DFT results

HISS+SOC predicts that a (100) slab of HgS2Tl4 in P-1 (11.6 Å film) has a theoretical Eg (direct) of 1.774 eV.
DFT-HSE06 predicts that AgGaSTe in Cc has a theoretical Eg (direct) of 1.571 eV.
LAK predicts that cadmium oxide in Pm-3n has a theoretical Eg (direct) of 0.485 eV. Experimentally, CdO (rock salt, Fm-3m) has a smallest direct gap of 2.3 eV.
r²SCAN+D3(BJ) predicts that Re2SSe3 in P-1 has a theoretical Eg (direct) of 1.209 eV.
HSE06+D3(BJ) gives BaBi2O4 in C2/m a theoretical Eg (direct) of 3.768 eV.
DFT-HSE06 predicts that AgPSr in P63/mmc has a theoretical Eg (direct) of 0.879 eV.
MGGAC gives Cu2HgS4Si in I-42m a theoretical Eg (direct) of 1.174 eV.
DFT (LDA) predicts that S4Se2Sn3 in C2/m has a theoretical Eg (direct) of 0.993 eV.
DFT (LDA) gives a (100) slab of Al2As5Ga3 in I-4m2 (8.0 Å film) a theoretical Eg (direct) of 1.324 eV. As measured, Al0.40Ga0.60As (alloy, F-43m) has a band gap of 1.92 eV (film, 296 K, band-edge photoluminescence peak energy, composition by AES).
DFT-HSE06 gives a (010) slab of KNa2P in Pmmn (16.0 Å film) a theoretical Eg (direct) of 0.909 eV.
HSEsol predicts that a (100) slab of Al4GaN5 in I-4 (10.4 Å film) has a theoretical Eg (direct) of 1.961 eV.
HSE06+D3 predicts that ClHSZr in R3m has a theoretical Eg (direct) of 3.144 eV and an orientationally averaged effective hole mass (harmonic average) of 0.821 m₀.
HISS gives BaMgO2 in P4/nmm a theoretical Eg (direct) of 5.005 eV.
GLLB-SC gives Ag2Se3Si in Cmc21 a theoretical Eg (direct) of 1.693 eV.
DFT-r2SCAN predicts that a (10-10) slab of Ag2InO4Sc in P-3m1 (14.0 Å film) has a theoretical Eg (direct) of 1.552 eV.
DFT-HSE06 predicts that a (001) slab of CdO3Sr2 in Immm (10.4 Å film) has a theoretical Eg (direct) of 2.187 eV.